DFT results

formula; case; theory; shortest O-Rh distance from the solute [Å]; Bader charge of the O solute [e]; Voronoi volume of the O solute [Å³]
oxygen at the Σ5 (310)[001] symmetric tilt grain boundary in fcc rhodium; most energetically favourable site, 1 impurity atom per 0.91 nm²; r2SCAN; 1.96; -0.88; 10.6